## CuAu-type In0.5Ga0.5As, V_{In}–H_{i} complex, an ordered alloy, in its lowest form at each charge
HSE06 results
remark: not checked against measurements
minimum principal component of the elastic dipole tensor, charge state -2, Fermi level at the valence band maximum (positive for expansion): -10.4 eV
middle principal elastic dipole moment at charge -2, Fermi level at VBM (sign convention: positive expands the crystal): -8.8 eV
maximum principal elastic dipole, charge -2, EF − E_VBM = 0 (positive for expansion): -1.9 eV

## 2H-aluminum nitride, Hg_{Al}, in its lowest form at each charge
HSE06 results
remark: not checked against measurements
lowest principal value of the force dipole tensor at defect charge q = 0 (positive when it dilates the crystal): 12.0 eV
median of the three elastic dipole tensor eigenvalues for the defect with charge 0 (positive when the crystal tends to expand): 16.1 eV
highest principal component of the elastic dipole tensor, P_max (charge state 0, positive for expansion of the host): 16.1 eV

## monoclinic hafnium dioxide [P21/c], Ru_{Hf}, in its lowest form at each charge
HSE06 results
remark: the supercell may bias an open shell's anisotropy; not checked against measurements
minimum principal component of the elastic dipole tensor, charge state +1, Fermi level at the valence band maximum (positive for expansion): -13.3 eV
middle principal elastic dipole moment at charge +1, Fermi level at VBM (sign convention: positive expands the crystal): -3.1 eV
maximum principal elastic dipole, charge +1, EF − E_VBM = 0 (positive for expansion): 3.9 eV

## HfZrO4 [Pc], interstitial Fe, an ordered alloy, in the lowest form on its migration path
GGA-PBEsol results
remark: a rival form or path lies close; the supercell may bias an open shell's anisotropy; not checked against measurements
lowest principal value of the force dipole tensor at defect charge q = 0 (positive when it dilates the crystal): 11.2 eV
median of the three elastic dipole tensor eigenvalues for the defect with charge 0 (positive when the crystal tends to expand): 12.6 eV
highest principal component of the elastic dipole tensor, P_max (charge state 0, positive for expansion of the host): 14.9 eV

## α-gallium(III) nitride, B_{Ga}–Li_{Ga} complex, in its lowest form at each charge
DD-r²SCAN results
remark: not checked against measurements
minimum principal component of the elastic dipole tensor, charge state -2, Fermi level at the valence band maximum (positive for expansion): -17.6 eV
middle principal elastic dipole moment at charge -2, Fermi level at VBM (sign convention: positive expands the crystal): -13.3 eV
maximum principal elastic dipole, charge -2, EF − E_VBM = 0 (positive for expansion): -12.0 eV

## quartz (silicon dioxide) [P3221], Cu_{Si}, in its lowest form at each charge
HSE06 results
remark: the supercell may bias an open shell's anisotropy; not checked against measurements
lowest principal value of the force dipole tensor at defect charge q = 0 (positive when it dilates the crystal): -1.8 eV
median of the three elastic dipole tensor eigenvalues for the defect with charge 0 (positive when the crystal tends to expand): -0.2 eV
highest principal component of the elastic dipole tensor, P_max (charge state 0, positive for expansion of the host): 2.2 eV

## cassiterite (stannic oxide), F_{i}, in the lowest form on its migration path
r²SCAN results
remark: a rival form or path lies close; not checked against measurements
minimum principal component of the elastic dipole tensor, charge state +1, Fermi level at the valence band maximum (positive for expansion): 5.8 eV
middle principal elastic dipole moment at charge +1, Fermi level at VBM (sign convention: positive expands the crystal): 5.9 eV
maximum principal elastic dipole, charge +1, EF − E_VBM = 0 (positive for expansion): 15.7 eV

## θ-aluminium oxide, Si_{Al}, in its lowest form at each charge
r²SCAN results
remark: not checked against measurements
minimum principal component of the elastic dipole tensor, charge state -1, Fermi level at the valence band maximum (positive for expansion): -3.3 eV
middle principal elastic dipole moment at charge -1, Fermi level at VBM (sign convention: positive expands the crystal): 6.2 eV
maximum principal elastic dipole, charge -1, EF − E_VBM = 0 (positive for expansion): 12.2 eV

## β-Si3N4 [P63/m], interstitial Au, in its lowest form at each charge
HSE06 results
remark: not checked against measurements
minimum principal component of the elastic dipole tensor, charge state +1, Fermi level at the valence band maximum (positive for expansion): 3.7 eV
middle principal elastic dipole moment at charge +1, Fermi level at VBM (sign convention: positive expands the crystal): 9.2 eV
maximum principal elastic dipole, charge +1, EF − E_VBM = 0 (positive for expansion): 9.2 eV

## monoclinic zirconium oxide, Ni_{Zr}, in its lowest form at each charge
DD-r²SCAN results
remark: the supercell may bias an open shell's anisotropy; not checked against measurements
minimum principal component of the elastic dipole tensor, charge state -2, Fermi level at the valence band maximum (positive for expansion): -4.5 eV
middle principal elastic dipole moment at charge -2, Fermi level at VBM (sign convention: positive expands the crystal): -0.1 eV
maximum principal elastic dipole, charge -2, EF − E_VBM = 0 (positive for expansion): 7.6 eV

## zincite (zinc(II) oxide), F_{O}–V_{Zn} complex, in its lowest form at each charge
HSE06 results
remark: not checked against measurements
minimum principal component of the elastic dipole tensor, charge state -1, Fermi level at the valence band maximum (positive for expansion): 2.9 eV
middle principal elastic dipole moment at charge -1, Fermi level at VBM (sign convention: positive expands the crystal): 3.1 eV
maximum principal elastic dipole, charge -1, EF − E_VBM = 0 (positive for expansion): 3.9 eV

## ZrSiO4 [I41/amd], N on O's site, in its lowest form at each charge
DD-r²SCAN results
remark: the supercell may bias an open shell's anisotropy; not checked against measurements
lowest principal value of the force dipole tensor at defect charge q = 0 (positive when it dilates the crystal): 1.3 eV
median of the three elastic dipole tensor eigenvalues for the defect with charge 0 (positive when the crystal tends to expand): 3.8 eV
highest principal component of the elastic dipole tensor, P_max (charge state 0, positive for expansion of the host): 7.2 eV

## diamond cubic silicon [Fd-3m], Ga_{Si}–Mn_{i} complex, in its lowest form at each charge
r²SCAN results
minimum principal component of the elastic dipole tensor, charge state +1, Fermi level at the valence band maximum (positive for expansion): 6.1 eV
middle principal elastic dipole moment at charge +1, Fermi level at VBM (sign convention: positive expands the crystal): 6.1 eV
maximum principal elastic dipole, charge +1, EF − E_VBM = 0 (positive for expansion): 7.3 eV

## rock-salt magnesia, Ge_{i}, in the lowest form on its migration path
GGA-PBEsol results
remark: not checked against measurements
lowest principal value of the force dipole tensor at defect charge q = 0 (positive when it dilates the crystal): 31.6 eV
median of the three elastic dipole tensor eigenvalues for the defect with charge 0 (positive when the crystal tends to expand): 31.6 eV
highest principal component of the elastic dipole tensor, P_max (charge state 0, positive for expansion of the host): 46.0 eV

## beta-gallia, Sn_{Ga}–V_{Ga} complex, in its lowest form at each charge
r²SCAN results
remark: the supercell may bias an open shell's anisotropy; not checked against measurements
lowest principal value of the force dipole tensor at defect charge q = 0 (positive when it dilates the crystal): -4.4 eV
median of the three elastic dipole tensor eigenvalues for the defect with charge 0 (positive when the crystal tends to expand): 1.3 eV
highest principal component of the elastic dipole tensor, P_max (charge state 0, positive for expansion of the host): 10.3 eV

## theta-copper dialuminide [I4/mcm], Ge_{Al}
GGA-PBEsol results
remark: not checked against measurements
lowest principal elastic dipole moment (positive sign: defect expands the lattice): -0.2 eV
P2, elastic dipole tensor eigenvalue with P1 ≤ P2 ≤ P3 (positive for expansion): 0.0 eV
highest principal component of the elastic dipole tensor, P_max (positive for expansion of the host): 2.0 eV

## monoclinic IGZO [P2/m], W_{In}, with its cations ordered, in its lowest form at each charge
DD-r²SCAN results
remark: the supercell may bias an open shell's anisotropy; not checked against measurements
minimum principal component of the elastic dipole tensor, charge state +1, Fermi level at the valence band maximum (positive for expansion): -5.6 eV
middle principal elastic dipole moment at charge +1, Fermi level at VBM (sign convention: positive expands the crystal): -1.3 eV
maximum principal elastic dipole, charge +1, EF − E_VBM = 0 (positive for expansion): 2.3 eV

## L12 Al3Sc [Pm-3m], Ti on Al's site
RPBE results
remark: not checked against measurements
lowest principal elastic dipole moment (positive sign: defect expands the lattice): 2.1 eV
P2, elastic dipole tensor eigenvalue with P1 ≤ P2 ≤ P3 (positive for expansion): 2.1 eV
highest principal component of the elastic dipole tensor, P_max (positive for expansion of the host): 5.3 eV

## ZB indium(III) phosphide, Cu_{In}, in its lowest form at each charge
DD-r²SCAN results
minimum principal component of the elastic dipole tensor, charge state -1, Fermi level at the valence band maximum (positive for expansion): -10.5 eV
middle principal elastic dipole moment at charge -1, Fermi level at VBM (sign convention: positive expands the crystal): -6.4 eV
maximum principal elastic dipole, charge -1, EF − E_VBM = 0 (positive for expansion): -6.4 eV

## 3C-gallium(III) phosphide, Cl_{P}, in its lowest form at each charge
HSE06 results
remark: not checked against measurements
lowest principal value of the force dipole tensor at defect charge q = 0 (positive when it dilates the crystal): -7.8 eV
median of the three elastic dipole tensor eigenvalues for the defect with charge 0 (positive when the crystal tends to expand): 5.4 eV
highest principal component of the elastic dipole tensor, P_max (charge state 0, positive for expansion of the host): 10.4 eV

## α-beryllia, Li_{Be}, in its lowest form at each charge
HSE06 results
remark: not checked against measurements
lowest principal value of the force dipole tensor at defect charge q = 0 (positive when it dilates the crystal): 3.9 eV
median of the three elastic dipole tensor eigenvalues for the defect with charge 0 (positive when the crystal tends to expand): 10.1 eV
highest principal component of the elastic dipole tensor, P_max (charge state 0, positive for expansion of the host): 10.1 eV

## hcp titanium, W_{Ti}
r²SCAN results
remark: the same calculation in PBEsol missed its lab check
lowest principal elastic dipole moment (positive sign: defect expands the lattice): -4.2 eV
P2, elastic dipole tensor eigenvalue with P1 ≤ P2 ≤ P3 (positive for expansion): -1.2 eV
highest principal component of the elastic dipole tensor, P_max (positive for expansion of the host): 0.5 eV

## cubic tantalum metal [Im-3m], C_{i}, in the lowest form on its migration path
GGA-PBEsol results
remark: this method missed its lab check
lowest principal elastic dipole moment (positive sign: defect expands the lattice): 7.2 eV
P2, elastic dipole tensor eigenvalue with P1 ≤ P2 ≤ P3 (positive for expansion): 7.2 eV
highest principal component of the elastic dipole tensor, P_max (positive for expansion of the host): 16.5 eV

## 4H-silicon carbide, P_{Si}–O_{i} complex, in its lowest form at each charge
r²SCAN results
remark: not checked against measurements
minimum principal component of the elastic dipole tensor, charge state -1, Fermi level at the valence band maximum (positive for expansion): 7.3 eV
middle principal elastic dipole moment at charge -1, Fermi level at VBM (sign convention: positive expands the crystal): 9.9 eV
maximum principal elastic dipole, charge -1, EF − E_VBM = 0 (positive for expansion): 14.2 eV

## hexagonal close-packed ruthenium metal, In_{Ru}
RPBE results
remark: the same calculation in PBEsol missed its lab check
lowest principal elastic dipole moment (positive sign: defect expands the lattice): 10.2 eV
P2, elastic dipole tensor eigenvalue with P1 ≤ P2 ≤ P3 (positive for expansion): 10.2 eV
highest principal component of the elastic dipole tensor, P_max (positive for expansion of the host): 15.2 eV

## BN [F-43m], vanadium (V, which isn't a vacancy) on B's site, in its lowest form at each charge
r²SCAN results
remark: not checked against measurements
minimum principal component of the elastic dipole tensor, charge state -1, Fermi level at the valence band maximum (positive for expansion): 28.1 eV
middle principal elastic dipole moment at charge -1, Fermi level at VBM (sign convention: positive expands the crystal): 28.1 eV
maximum principal elastic dipole, charge -1, EF − E_VBM = 0 (positive for expansion): 33.8 eV

## zinc-blende SiGe [F-43m], Zn on Si's site, an ordered alloy, in its lowest form at each charge
DD-r²SCAN results
remark: not checked against measurements
minimum principal component of the elastic dipole tensor, charge state -1, Fermi level at the valence band maximum (positive for expansion): -3.5 eV
middle principal elastic dipole moment at charge -1, Fermi level at VBM (sign convention: positive expands the crystal): 4.0 eV
maximum principal elastic dipole, charge -1, EF − E_VBM = 0 (positive for expansion): 4.0 eV

## bcc molybdenum, Au_{Mo}–V_{Mo} complex, in the lowest form on its migration path
r²SCAN results
remark: the same calculation in PBEsol missed its lab check
lowest principal elastic dipole moment (positive sign: defect expands the lattice): -10.9 eV
P2, elastic dipole tensor eigenvalue with P1 ≤ P2 ≤ P3 (positive for expansion): -7.0 eV
highest principal component of the elastic dipole tensor, P_max (positive for expansion of the host): -7.0 eV

## C-type scandium(III) oxide, Al_{Sc}, in its lowest form at each charge
DD-r²SCAN results
remark: the supercell may bias an open shell's anisotropy; not checked against measurements
minimum principal component of the elastic dipole tensor, charge state +1, Fermi level at the valence band maximum (positive for expansion): -9.1 eV
middle principal elastic dipole moment at charge +1, Fermi level at VBM (sign convention: positive expands the crystal): -7.6 eV
maximum principal elastic dipole, charge +1, EF − E_VBM = 0 (positive for expansion): -5.0 eV

## rutile germanium oxide [P42/mnm], Co_{Ge}, in its lowest form at each charge
DD-r²SCAN results
remark: not checked against measurements
minimum principal component of the elastic dipole tensor, charge state -1, Fermi level at the valence band maximum (positive for expansion): -0.8 eV
middle principal elastic dipole moment at charge -1, Fermi level at VBM (sign convention: positive expands the crystal): 1.2 eV
maximum principal elastic dipole, charge -1, EF − E_VBM = 0 (positive for expansion): 3.2 eV

## A-lanthanum(III) oxide, Sn_{La}–V_{La} complex, in the lowest form on its migration path
GGA-PBEsol results
remark: a rival form or path lies close; depends on the cell's size; not checked against measurements
minimum principal component of the elastic dipole tensor, charge state -2, Fermi level at the valence band maximum (positive for expansion): -6.3 eV
middle principal elastic dipole moment at charge -2, Fermi level at VBM (sign convention: positive expands the crystal): 1.8 eV
maximum principal elastic dipole, charge -2, EF − E_VBM = 0 (positive for expansion): 3.2 eV

## θ-tantalum mononitride, Cu_{Ta}
GGA-PBEsol results
remark: not checked against measurements
lowest principal elastic dipole moment (positive sign: defect expands the lattice): -12.2 eV
P2, elastic dipole tensor eigenvalue with P1 ≤ P2 ≤ P3 (positive for expansion): -0.1 eV
highest principal component of the elastic dipole tensor, P_max (positive for expansion of the host): -0.1 eV